| formula | system | functional | remark | smallest bond length d(Ru–Ru) [Å] | d_max(Ru–Ru) [Å] | r(Ru_surf–N_ads) [Å] |
|---|---|---|---|---|---|---|
| pristine Ru(0001) | surface Ru atom (bonded to 9 Ru, and to N of the adsorbate; level with the adsorbate-free surface's top heavy atom; one of 2 alike) beside the adsorbed product of the step NMe2* → MeN=CH2* + H* (earlier: NMe2 is adsorbed alone), adsorption density 0.99 nm⁻² | r2SCAN+rVV10 | the product may have lower forms | 2.59 | 2.77 | 2.09 |